Simulation summary

We ran DFT (LDA) on Sn₄PtPd₃ (Pm) (remark: doubtful: it includes the strain energy of another functional's geometry) and found that its formation energy from the elements is -0.58 eV/atom.
When SnSi₄Ge₃C₂ (Imm2) is calculated with DFT (LDA) (remark: doubtful: it includes the strain energy of another functional's geometry), the formation energy from the elements is 0.31 eV/atom.